First-principles data

Calculations on electron transport in Ir1 O6 Sc3 (R-3) with r2SCAN + SOC yield a thermoelectric power (TEP) at 900 K with doping of 1e+18 per cubic centimetre of -827 μV K⁻¹, a thermoelectric power (TEP) at 900 K with doping of 1e+19 per cubic centimetre of -629 μV K⁻¹, a thermoelectric power (TEP) at 900 K with doping of 1e+20 per cubic centimetre of -430 μV K⁻¹ and a thermoelectric power (TEP) at 900 K with doping of 1e+21 per cubic centimetre of -230 μV K⁻¹.
Calculations on electrons in Ba3Al2P4 (Pnma) with r2SCAN + SOC yield a thermoelectric power (TEP) at 900 K with doping of 1e+18 per cubic centimetre of -715 μV K⁻¹, a thermoelectric power (TEP) at 900 K with doping of 1e+19 per cubic centimetre of -518 μV K⁻¹, a thermoelectric power (TEP) at 900 K with doping of 1e+20 per cubic centimetre of -321 μV K⁻¹ and a thermoelectric power (TEP) at 900 K with doping of 1e+21 per cubic centimetre of -135 μV K⁻¹.
Calculations on electron transport in calcium hexafluorosilicate (Fm-3m) with r2SCAN + SOC yield a thermoelectric power (TEP) at 900 K with doping of 1e+18 per cubic centimetre of -578 μV K⁻¹, a thermoelectric power (TEP) at 900 K with doping of 1e+19 per cubic centimetre of -380 μV K⁻¹ and a thermoelectric power (TEP) at 900 K with doping of 1e+20 per cubic centimetre of -192 μV K⁻¹.
Calculations on electron transport in Ba1 Ge1 O9 Si3 (P-6c2) with r2SCAN + SOC yield a thermoelectric power (TEP) at 900 K with doping of 1e+18 per cubic centimetre of -561 μV K⁻¹, a thermoelectric power (TEP) at 900 K with doping of 1e+19 per cubic centimetre of -364 μV K⁻¹ and a thermoelectric power (TEP) at 900 K with doping of 1e+20 per cubic centimetre of -179 μV K⁻¹.
Calculations on hole transport in As1 Cu1 Na2 (Cmcm) with r2SCAN + SOC (remark: The undoped crystal's own electrons and holes change the coefficient by 10 μV/K or more up to 10¹⁹ per cm³ at 900 K, and the second set's often at heavier doping and lower temperature too. Those values hang on the gap, and on giving electrons and holes the same relaxation time. r2SCAN usually makes a gap too narrow. HSE06 gives these bands a gap of 1.27 eV) yield a thermoelectric power (TEP) at 900 K with doping of 1e+18 per cubic centimetre of 184 μV K⁻¹, a thermoelectric power (TEP) at 900 K with doping of 1e+19 per cubic centimetre of 505 μV K⁻¹, a thermoelectric power (TEP) at 900 K with doping of 1e+20 per cubic centimetre of 321 μV K⁻¹ and a thermoelectric power (TEP) at 900 K with doping of 1e+21 per cubic centimetre of 135 μV K⁻¹.
Calculations on electrons in Sr2SnSeS3 (Ama2) with r2SCAN + SOC yield a thermoelectric power (TEP) at 900 K with doping of 1e+18 per cubic centimetre of -658 μV K⁻¹, a thermoelectric power (TEP) at 900 K with doping of 1e+19 per cubic centimetre of -460 μV K⁻¹, a thermoelectric power (TEP) at 900 K with doping of 1e+20 per cubic centimetre of -270 μV K⁻¹ and a thermoelectric power (TEP) at 900 K with doping of 1e+21 per cubic centimetre of -110 μV K⁻¹.
Calculations on electrons in ZnSeO3·H2O (P21/c) with r2SCAN + SOC yield a thermoelectric power (TEP) at 900 K with doping of 1e+18 per cubic centimetre of -825 μV K⁻¹, a thermoelectric power (TEP) at 900 K with doping of 1e+19 per cubic centimetre of -627 μV K⁻¹, a thermoelectric power (TEP) at 900 K with doping of 1e+20 per cubic centimetre of -428 μV K⁻¹ and a thermoelectric power (TEP) at 900 K with doping of 1e+21 per cubic centimetre of -229 μV K⁻¹.
With HSE06 + SOC, we obtain for electron transport in Bi2 O6 Sr1 (P-31m) a thermoelectric power (TEP) at 900 K with doping of 1e+18 per cubic centimetre of -528 μV K⁻¹, a thermoelectric power (TEP) at 900 K with doping of 1e+19 per cubic centimetre of -332 μV K⁻¹ and a thermoelectric power (TEP) at 900 K with doping of 1e+20 per cubic centimetre of -152 μV K⁻¹.
Calculations on hole transport in thallium bismuth telluride (R-3m) with r2SCAN + SOC (remark: The undoped crystal's own electrons and holes change the coefficient by 10 μV/K or more up to 10¹⁹ per cm³ at 300 K, up to 10¹⁹ at 600 K and up to 10²⁰ at 900 K, and the second set's often at heavier doping and lower temperature too. Those values, of which some even have their sign reversed, hang on the gap, and on giving electrons and holes the same relaxation time. r2SCAN usually makes a gap too narrow. HSE06 gives these bands a gap of 0.05 eV) yield a thermoelectric power (TEP) at 900 K with doping of 1e+18 per cubic centimetre of -3 μV K⁻¹, a thermoelectric power (TEP) at 900 K with doping of 1e+19 per cubic centimetre of 25 μV K⁻¹, a thermoelectric power (TEP) at 900 K with doping of 1e+20 per cubic centimetre of 163 μV K⁻¹ and a thermoelectric power (TEP) at 900 K with doping of 1e+21 per cubic centimetre of 113 μV K⁻¹.
Calculations on electrons in La2Pd2O5 (P42/m) with r2SCAN + SOC yield a thermoelectric power (TEP) at 900 K with doping of 1e+18 per cubic centimetre of -702 μV K⁻¹, a thermoelectric power (TEP) at 900 K with doping of 1e+19 per cubic centimetre of -507 μV K⁻¹, a thermoelectric power (TEP) at 900 K with doping of 1e+20 per cubic centimetre of -312 μV K⁻¹ and a thermoelectric power (TEP) at 900 K with doping of 1e+21 per cubic centimetre of -136 μV K⁻¹.
With HSE06 + SOC, we obtain for holes in ThOS (P4/nmm) a thermoelectric power (TEP) at 900 K with doping of 1e+18 per cubic centimetre of 646 μV K⁻¹, a thermoelectric power (TEP) at 900 K with doping of 1e+19 per cubic centimetre of 448 μV K⁻¹, a thermoelectric power (TEP) at 900 K with doping of 1e+20 per cubic centimetre of 255 μV K⁻¹ and a thermoelectric power (TEP) at 900 K with doping of 1e+21 per cubic centimetre of 101 μV K⁻¹.
Calculations on holes in C5H5Cs (Pnma) with HSE06 + SOC (remark: The holes are so heavy that they may hop rather than move in bands, which the calculation assumes) yield a thermoelectric power (TEP) at 900 K with doping of 1e+18 per cubic centimetre of 867 μV K⁻¹, a thermoelectric power (TEP) at 900 K with doping of 1e+19 per cubic centimetre of 669 μV K⁻¹, a thermoelectric power (TEP) at 900 K with doping of 1e+20 per cubic centimetre of 470 μV K⁻¹ and a thermoelectric power (TEP) at 900 K with doping of 1e+21 per cubic centimetre of 271 μV K⁻¹.
With HSE06 + SOC, we obtain for hole transport in As4 Se8 Si1 (F-43m) a thermoelectric power (TEP) at 900 K with doping of 1e+18 per cubic centimetre of 516 μV K⁻¹, a thermoelectric power (TEP) at 900 K with doping of 1e+19 per cubic centimetre of 512 μV K⁻¹, a thermoelectric power (TEP) at 900 K with doping of 1e+20 per cubic centimetre of 318 μV K⁻¹ and a thermoelectric power (TEP) at 900 K with doping of 1e+21 per cubic centimetre of 130 μV K⁻¹.
Calculations on electrons in Zn2GeO4 (R-3) with r2SCAN + SOC yield a thermoelectric power (TEP) at 900 K with doping of 1e+18 per cubic centimetre of -486 μV K⁻¹, a thermoelectric power (TEP) at 900 K with doping of 1e+19 per cubic centimetre of -291 μV K⁻¹ and a thermoelectric power (TEP) at 900 K with doping of 1e+20 per cubic centimetre of -121 μV K⁻¹.
Calculations on hole transport in Ge2 O1 S6 Sr2 Zn1 (P-421m) with r2SCAN + SOC yield a thermoelectric power (TEP) at 900 K with doping of 1e+18 per cubic centimetre of 796 μV K⁻¹, a thermoelectric power (TEP) at 900 K with doping of 1e+19 per cubic centimetre of 598 μV K⁻¹, a thermoelectric power (TEP) at 900 K with doping of 1e+20 per cubic centimetre of 400 μV K⁻¹ and a thermoelectric power (TEP) at 900 K with doping of 1e+21 per cubic centimetre of 201 μV K⁻¹.
With r2SCAN + SOC, we obtain for hole transport in B1 Na2 O3 Rb1 (Pmmn) a thermoelectric power (TEP) at 900 K with doping of 1e+18 per cubic centimetre of 796 μV K⁻¹, a thermoelectric power (TEP) at 900 K with doping of 1e+19 per cubic centimetre of 598 μV K⁻¹, a thermoelectric power (TEP) at 900 K with doping of 1e+20 per cubic centimetre of 400 μV K⁻¹ and a thermoelectric power (TEP) at 900 K with doping of 1e+21 per cubic centimetre of 206 μV K⁻¹.
With HSE06 + SOC, we obtain for hole transport in palladium thiophosphate (P-3m1) a thermoelectric power (TEP) at 900 K with doping of 1e+18 per cubic centimetre of 745 μV K⁻¹, a thermoelectric power (TEP) at 900 K with doping of 1e+19 per cubic centimetre of 546 μV K⁻¹, a thermoelectric power (TEP) at 900 K with doping of 1e+20 per cubic centimetre of 350 μV K⁻¹ and a thermoelectric power (TEP) at 900 K with doping of 1e+21 per cubic centimetre of 167 μV K⁻¹.
With r2SCAN + SOC, we obtain for electrons in NaI·2H2O (P-1) a thermoelectric power (TEP) at 900 K with doping of 1e+18 per cubic centimetre of -517 μV K⁻¹, a thermoelectric power (TEP) at 900 K with doping of 1e+19 per cubic centimetre of -321 μV K⁻¹ and a thermoelectric power (TEP) at 900 K with doping of 1e+20 per cubic centimetre of -143 μV K⁻¹.
With HSE06 + SOC, we obtain for electron transport in Ba1 F1 Se2 Y1 (P4/mmm) a thermoelectric power (TEP) at 900 K with doping of 1e+18 per cubic centimetre of -542 μV K⁻¹, a thermoelectric power (TEP) at 900 K with doping of 1e+19 per cubic centimetre of -346 μV K⁻¹ and a thermoelectric power (TEP) at 900 K with doping of 1e+20 per cubic centimetre of -168 μV K⁻¹.
Calculations on electrons in farringtonite Mg3(PO4)2 (P21/c) with HSE06 + SOC yield a thermoelectric power (TEP) at 900 K with doping of 1e+18 per cubic centimetre of -548 μV K⁻¹, a thermoelectric power (TEP) at 900 K with doping of 1e+19 per cubic centimetre of -351 μV K⁻¹ and a thermoelectric power (TEP) at 900 K with doping of 1e+20 per cubic centimetre of -167 μV K⁻¹.
With r2SCAN + SOC, we obtain for electron transport in Pt2 Se3 Tl1 (P-3m1) (remark: The undoped crystal's own electrons and holes change the coefficient by 10 μV/K or more up to 10¹⁸ per cm³ at 600 K and up to 10¹⁹ at 900 K, and the second set's often at heavier doping and lower temperature too. Those values hang on the gap, and on giving electrons and holes the same relaxation time. r2SCAN usually makes a gap too narrow. HSE06 gives these bands a gap of 0.92 eV) a thermoelectric power (TEP) at 900 K with doping of 1e+18 per cubic centimetre of -43 μV K⁻¹, a thermoelectric power (TEP) at 900 K with doping of 1e+19 per cubic centimetre of -374 μV K⁻¹, a thermoelectric power (TEP) at 900 K with doping of 1e+20 per cubic centimetre of -321 μV K⁻¹ and a thermoelectric power (TEP) at 900 K with doping of 1e+21 per cubic centimetre of -137 μV K⁻¹.
With r2SCAN + SOC, we obtain for electron transport in As4 Hf3 Pd4 (Pm) (remark: The undoped crystal's own electrons and holes change the coefficient by 10 μV/K or more up to 10²⁰ per cm³ at 300 K, up to 10²¹ at 600 K and up to 10²¹ at 900 K, and the second set's often at heavier doping and lower temperature too. Those values, of which some even have their sign reversed, hang on the overlap, and on giving electrons and holes the same relaxation time. r2SCAN can close a real gap. HSE06 gives these bands no gap) a thermoelectric power (TEP) at 900 K with doping of 1e+18 per cubic centimetre of 8 μV K⁻¹, a thermoelectric power (TEP) at 900 K with doping of 1e+19 per cubic centimetre of 7 μV K⁻¹, a thermoelectric power (TEP) at 900 K with doping of 1e+20 per cubic centimetre of -1 μV K⁻¹ and a thermoelectric power (TEP) at 900 K with doping of 1e+21 per cubic centimetre of -46 μV K⁻¹.
Calculations on hole transport in Ba1 Bi1 Na1 (P-62m) with r2SCAN + SOC (remark: The undoped crystal's own electrons and holes change the coefficient by 10 μV/K or more up to 10¹⁸ per cm³ at 600 K and up to 10¹⁹ at 900 K, and the second set's often at heavier doping and lower temperature too. Those values, of which some even have their sign reversed, hang on the gap, and on giving electrons and holes the same relaxation time. r2SCAN usually makes a gap too narrow. HSE06 gives these bands a gap of 0.47 eV) yield a thermoelectric power (TEP) at 900 K with doping of 1e+18 per cubic centimetre of -5 μV K⁻¹, a thermoelectric power (TEP) at 900 K with doping of 1e+19 per cubic centimetre of 380 μV K⁻¹, a thermoelectric power (TEP) at 900 K with doping of 1e+20 per cubic centimetre of 231 μV K⁻¹ and a thermoelectric power (TEP) at 900 K with doping of 1e+21 per cubic centimetre of 92 μV K⁻¹.
Calculations on hole transport in S8 Sn2 Zr3 (C2/m) with r2SCAN + SOC (remark: The undoped crystal's own electrons and holes change the coefficient by 10 μV/K or more up to 10¹⁸ per cm³ at 600 K and up to 10¹⁹ at 900 K, and the second set's often at heavier doping and lower temperature too. Those values hang on the gap, and on giving electrons and holes the same relaxation time. r2SCAN usually makes a gap too narrow. HSE06 gives these bands a gap of 1.03 eV) yield a thermoelectric power (TEP) at 900 K with doping of 1e+18 per cubic centimetre of 179 μV K⁻¹, a thermoelectric power (TEP) at 900 K with doping of 1e+19 per cubic centimetre of 408 μV K⁻¹, a thermoelectric power (TEP) at 900 K with doping of 1e+20 per cubic centimetre of 266 μV K⁻¹ and a thermoelectric power (TEP) at 900 K with doping of 1e+21 per cubic centimetre of 104 μV K⁻¹.